Compound, Symmetry, Case, Theory, Remark, Result
Hf6O, C2/m, "S substituting for O, 1 in 4", MGGAC, -, mean density of states in a window of roughly ±0.4 eV centred on EF 0.495 states/eV per atom
CaLaZn, No. 107, -, optPBE-vdW, -, mean density of states in a window of roughly ±0.4 eV centred on EF 1.039 states/eV per atom
AgCu7, No. 69, "Au on the Ag site (Au_Ag), substitution level 1/4", r²SCAN+SOC, -, mean density of states in a window of roughly ±0.4 eV centred on EF 0.286 states/eV per atom
K3Ag2F7, No. 68, "neutral K vacancy (V_K) (9-fold site), 24-atom simulation cell", HISS, -, mean density of states in a window of roughly ±0.4 eV centred on EF 0.164 states/eV per atom
Pd2AgZn, Fm-3m, -, DFT-HSE06, -, mean density of states in a window of roughly ±0.4 eV centred on EF 0.173 states/eV per atom
NiAlSn, No. 216, "neutral Sn vacancy (V_Sn), 24-atom simulation cell", LAK, -, mean density of states in a window of roughly ±0.4 eV centred on EF 0.385 states/eV per atom
Mg2ScTi3S8, R-3m, -, DFT-r2SCAN, -, mean density of states in a window of roughly ±0.4 eV centred on EF 0.657 states/eV per atom
TiAlIr2Co4, No. 25, -, DFT-r2SCAN, -, mean density of states in a window of roughly ±0.4 eV centred on EF 0.840 states/eV per atom; spin polarization ratio near the Fermi energy -56.61 %; highest spin moment of any atom 1.889 μB
Nb4HgAlC2, No. 38, -, DFT-PBEsol, -, mean density of states in a window of roughly ±0.4 eV centred on EF 0.404 states/eV per atom
Nb2W2S7Se, No. 156, "Sb on the S site (Sb_S) (site 7 of 7), 14.3% Sb substitution", GFN1-xTB (tight binding), doubtful: it relaxed to a cell whose proportions differ from the given one's by over 8%, mean density of states in a window of roughly ±0.4 eV centred on EF 0.593 states/eV per atom
Nb8RuAl3C4, Imm2, "Ta substituting for Nb (site 3 of 4), 6.25% Ta", HISS, -, mean density of states in a window of roughly ±0.4 eV centred on EF 0.273 states/eV per atom
CaPtIn5, No. 123, "Ag on the In site (Ag_In) (11-fold site), substitution level 1/20", DFT-HSE06, -, mean density of states in a window of roughly ±0.4 eV centred on EF 0.281 states/eV per atom
SrPdGe3, No. 107, -, r²SCAN+SOC, -, mean density of states in a window of roughly ±0.4 eV centred on EF 0.319 states/eV per atom
Ag2Sn3GeTe6, No. 2, -, DFT-r2SCAN, -, mean density of states in a window of roughly ±0.4 eV centred on EF 0.326 states/eV per atom
Nb2RuIr3, No. 10, -, DFT-HSE06, -, mean density of states in a window of roughly ±0.4 eV centred on EF 0.326 states/eV per atom
NaPoSeS, No. 22, -, AM05, -, mean density of states in a window of roughly ±0.4 eV centred on EF 0.232 states/eV per atom
La3Cu8Zn, No. 156, "neutral La vacancy (V_La) (next to 12 Cu and 4 La), 36-atom simulation cell", DFT-PBEsol, -, mean density of states in a window of roughly ±0.4 eV centred on EF 0.558 states/eV per atom
Pt5Cu7, C2/m, "neutral Cu-on-Pt antisite (site 3 of 3), 36-atom cell", DFT-r2SCAN, -, mean density of states in a window of roughly ±0.4 eV centred on EF 0.556 states/eV per atom
Zr5Te6, No. 164, "Ru on the Zr site (Ru_Zr) (site 1 of 4), substitution level 1/15", DFT-HSE06, -, mean density of states in a window of roughly ±0.4 eV centred on EF 0.489 states/eV per atom
NiSbS, P213, -, DFT (LDA), -, mean density of states in a window of roughly ±0.4 eV centred on EF 0.481 states/eV per atom
Ti2NbRu6Al3, P-3m1, -, r²SCAN+SOC, -, mean density of states in a window of roughly ±0.4 eV centred on EF 0.683 states/eV per atom
HfNb2C3, P-3m1, "W substituting for Nb, 1 in 8", HISS+SOC, -, mean density of states in a window of roughly ±0.4 eV centred on EF 0.224 states/eV per atom
Ta3WS7Se, No. 8, "Br on the S site (Br_S) (site 2 of 7), substitution level 1/21", r²SCAN+D3(BJ), -, mean density of states in a window of roughly ±0.4 eV centred on EF 0.467 states/eV per atom
Ti2ZrMoC4, No. 160, "Lu on the Zr site (Lu_Zr), substitution level 1/4", DFT-PBEsol, -, mean density of states in a window of roughly ±0.4 eV centred on EF 0.273 states/eV per atom